Computed values

CdNa$_2$SiO$_4$ in C222$_1$, Ga$_{Si}$, 1 of 4 replaced by GGA-PBEsol => substitution energy E$_{sub}$ 5.83 eV
C15 Mo$_2$Zr, W$_{Mo}$, 1 of 16 replaced by SevenNet-0 (machine-learned potential) => substitution energy E$_{sub}$ -0.02 eV
Ta$_4$ZrC$_5$ in C2/m, Ti$_{Ta}$ (site 2 of 2), 1 of 12 replaced by GGA-PBEsol => substitution energy E$_{sub}$ -0.73 eV
MgGe$_2$Br$_6$ in P$\bar{3}$m1, Ga$_{Ge}$, 1 of 8 replaced by rVV10 => substitution energy E$_{sub}$ 0.23 eV
BAl$_3$P$_2$As$_2$ in P3m1, Si$_{B}$, 1 of 4 replaced by r²SCAN => substitution energy E$_{sub}$ -0.49 eV
AlGaO$_3$ in Cm, Ge$_{Al}$ (6-fold site), 1 of 6 replaced by PET-OMat-S (machine-learned potential) => substitution energy E$_{sub}$ 4.74 eV
CuKH$_3$ in I4/mcm, Y$_{K}$, 1 of 8 replaced by PET-OMat-S (machine-learned potential) => substitution energy E$_{sub}$ -2.18 eV
Al$_2$InP$_3$ in Cm, Sn$_{In}$, 1 of 6 replaced by r²SCAN (remark: doubtful: it includes the strain energy of another functional's geometry) => substitution energy E$_{sub}$ 1.49 eV
CoSbS (cobalt sulfoantimonide) in P2$_1$3, Cl$_{S}$, 1 of 8 replaced by PET-OMat-S (machine-learned potential) => substitution energy E$_{sub}$ 0.62 eV
In2Ga4P5As in P1, Sn substituting for In (next to 1 As and 3 P), 1 in 4 by GGA-PBEsol => substitution energy E$_{sub}$ 0.89 eV
AlTi$_2$C MAX phase, Zr$_{Ti}$, 1 of 16 replaced by GGA-PBE (remark: doubtful: it includes the strain energy of another functional's geometry) => substitution energy E$_{sub}$ 0.41 eV
HfZrGe2O8 in C2, Al substituting for Ge (site 1 of 2), 1 in 4 by GGA-PBEsol (remark: doubtful: it relaxed to a cell whose proportions differ from the given one's by over 8%) => substitution energy E$_{sub}$ -1.16 eV
Ge$_2$Si in I$\bar{4}$m2, Bi$_{Ge}$ (next to 4 Ge), 1 of 20 replaced by DFT-LDA => substitution energy E$_{sub}$ 1.40 eV
Ti$_2$ZrHf$_3$N$_6$ in P$\bar{1}$, Nb$_{Ti}$, 1 of 4 replaced by PET-OMat-S (machine-learned potential) => substitution energy E$_{sub}$ 1.39 eV
4H-carborundum, B$_{C}$ (site 1 of 2), 1 of 16 replaced by GGA-PBE (remark: doubtful) => substitution energy E$_{sub}$ 2.09 eV
Ga$_2$TeSe in P$\bar{6}$m2, Si$_{Ga}$ (next to 1 Ga and 3 Te), 1 of 16 replaced by PBE+D3(BJ) (remark: doubtful) => substitution energy E$_{sub}$ 1.18 eV